Simulation summary

Within DFT-PBEsol, La diffusion along the Σ11 [1-10] symmetric tilt boundary with a (113) boundary plane in fcc Rh (remark: the same calculation in r2SCAN missed its lab check) is found to have a La_Rh–V_Rh pair migration barrier along [1-10] of 3.18 eV and a La_Rh–V_Rh pair migration barrier along [33-2] of 3.68 eV.